orthorhombic TaCu$_2$Co$_3$Al$_3$ in Amm2, No. 38
functional: r²SCAN
remark: doubtful: the cell and its end members may not have kept one structure
mixing enthalpy with respect to P$\bar{6}$2m CuCoAl and P$\bar{6}$2m TaCoAl: 54.52 meV/atom